Calculated properties

Co3Ni2Si10 [I4/mmm], zinc dopant on a silicon site (Zn_{Si}) (site 1 of 3), doped with 5% zinc by DFT-LDA -> near-Fermi-level density of states (DOS, window half-width ≈ 0.4 eV) 0.281 states/eV per atom
Y2MnIr4Si3 [P-4m2], lanthanum dopant on an yttrium site (La_{Y}), on 1 of 8 sublattice sites by BEEF-vdW (remark: not the ground state; doubtful: it includes the strain energy of another functional's geometry) -> substitution energy 0.2 eV
BaMn3As3 [P63/m] by r²SCAN (remark: doubtful: it relaxed to a cell whose proportions differ from the given one's by over 8%) -> elastic stiffness coefficient c13 15.83 GPa, elastic stiffness coefficient c33 115.2 GPa, elastic stiffness coefficient c44 18.48 GPa, largest local magnetic moment (spin contribution) 3.910 Bohr magnetons, VRH Poisson's ratio 0.293, longitudinal sound speed in the polycrystalline material 3.565 km/s
LuB2C [Pbam], nitrogen dopant on a carbon site (N_{C}), on 1 of 8 sublattice sites by HSE -> near-Fermi-level density of states (DOS, window half-width ≈ 0.4 eV) 0.158 states/eV per atom
YAu2Al4Si [P4/nmm], neutral silicon antisite on the gold site (Si_{Au}) (5-fold site), supercell of 32 atoms by optB86b-vdW -> near-Fermi-level density of states (DOS, window half-width ≈ 0.4 eV) 0.311 states/eV per atom
Ta4NbC5 [I4/m] by HSE12s -> near-Fermi-level density of states (DOS, window half-width ≈ 0.2 eV) 0.268 states/eV per atom
M-type GdTaO4 [C2/c], Lu substituting for Gd, 1 in 4 by r²SCAN -> total magnetic moment per cell 21 Bohr magnetons, largest local magnetic moment (spin contribution) 6.928 Bohr magnetons
CoAu2AgIn [P3m1], (11-20) surface, 6.5 Å film by HSE (remark: doubtful: the cells may differ in a second way, such as a distortion that only some of them made, so their differences needn't come from the stated change) -> work function 4.3 eV
PdAl2 [Pnma], cadmium dopant on an aluminum site (Cd_{Al}) (10-fold site), on 1 of 16 sublattice sites by GGA-PBEsol -> near-Fermi-level density of states (DOS, window half-width ≈ 0.4 eV) 0.189 states/eV per atom
In2Al2SSe3 [Pm] by HSE06+D3(BJ) -> V/N 25 A^3/atom
Al2Rh2Ni3Ag [P-4m2] by MACE-MPA-0 (machine-learned potential) -> V/N 13 A^3/atom
CsZn2BO3Cl2 [R32], neutral vacancy on the cesium sublattice (V_{Cs}), 36-atom simulation cell, with respect to the elemental phases by r²SCAN -> formation enthalpy 5.7 eV